{"formula": "In2AlAs2Sb", "sg": "P3m1, No. 156", "case": "in the unit cell of In2AlP2Sb", "xc": "DFT-HSE06", "calculated minimum direct band gap [eV]": 0.368}
{"formula": "Sc5SbBi4", "sg": "Immm", "xc": "DFT-PBEsol", "volume per atom [Å³/atom]": 25.8}
{"formula": "ordered Mg0.75Zn0.25O", "sg": "C2/m, No. 12", "case": "at 6 GPa", "xc": "HSEsol", "calculated band-gap energy [eV]": 5.31}
{"formula": "LiBeAs", "sg": "P4/nmm", "xc": "HSE03", "calculated minimum direct band gap [eV]": 1.796}
{"formula": "In2SeS", "sg": "R3m", "xc": "PBEsol on HSE06 bands+SOC", "isotropically averaged electron mobility μe at 300 K [cm² V⁻¹ s⁻¹]": 719.7, "electron mobility perpendicular to the c axis at 300 K [cm² V⁻¹ s⁻¹]": 624.8, "c-axis electron mobility at 300 K [cm² V⁻¹ s⁻¹]": 909.7, "μp at 300 K (isotropic average) [cm² V⁻¹ s⁻¹]": 90.83, "μh,ab (300 K) [cm² V⁻¹ s⁻¹]": 30.03, "μh (∥ c, 300 K) [cm² V⁻¹ s⁻¹]": 212.4}
{"formula": "HfZrSc2Ga4Sb4", "sg": "I4mm, No. 107", "xc": "DFT-r2SCAN", "enthalpy of formation [eV atom⁻¹]": -0.49}
{"formula": "Y2Au2Ga", "sg": "Cmmm, No. 65", "xc": "DFT-HSE06", "frequency of the lowest Γ-point optical mode (negative values denote imaginary frequencies) [cm^-1]": 70.15}
{"formula": "AuBiW2O8", "sg": "P-1, No. 2", "xc": "DFT-r2SCAN", "incompressibility [GPa]": 99}
{"formula": "PtNi2Co3", "sg": "P4/mmm, No. 123", "xc": "DFT-r2SCAN", "volume per atom [Å³/atom]": 11.7}
{"formula": "ordered In0.25Al0.75", "sg": "Cmmm, No. 65", "xc": "DFT-r2SCAN", "remark": "doubtful", "Fermi-surface average of vF [10⁵ m/s]": 12.63}
{"formula": "Li2TlAlSe4", "sg": "I-4", "case": "-3% biaxial strain in the (001) plane, other dimensions held", "xc": "DFT-r2SCAN", "⟨dNN⟩ [Å]": 2.433, "shortest Li–neighbor distance in the first coordination shell [Å]": 2.462, "d_max from Li to its first coordination shell [Å]": 2.491}
{"formula": "cristobalite-type PNO", "sg": "I212121, No. 24", "case": "ε_biax = +2% in the (010) plane", "xc": "DFT-r2SCAN", "volume per atom [Å³/atom]": 12.9}
{"formula": "Zn2CdHgS4", "sg": "P-42m, No. 111", "xc": "DFT-PBEsol", "remark": "doubtful", "static dielectric constant ε0": 11.8}
{"formula": "Nb6WAl", "sg": "Cmmm", "xc": "TM", "electronic DOS in a window of about ±0.2 eV centered on the Fermi energy [states/eV per atom]": 0.795}
{"formula": "ordered GaTe0.5Se0.5", "sg": "R-3m, No. 166", "xc": "BEEF-vdW", "volume per atom [Å³/atom]": 24.4}
{"formula": "Ga2Se2S3", "sg": "C2/m, No. 12", "xc": "r²SCAN+D3(BJ)", "hole conductivity effective mass (directional harmonic mean) [mₑ]": 0.365, "ω_max(Γ) of the simulation cell [cm^-1]": 362.2}